TaSi2 (P6_222), H substituting for Si in an off-center position
functional: RPBE
remark: not checked against measurements
relative formation energy of H (most stable site = 0) under extreme Ta-rich conditions, at which a native defect forms at no energy cost: 0.00 eV
relative formation energy of H (most stable site = 0) under extreme Si-rich conditions, at which a native defect forms at no energy cost: 2.21 eV
ΔE_f relative to the most stable H site (midpoint chemical potentials): 0.75 eV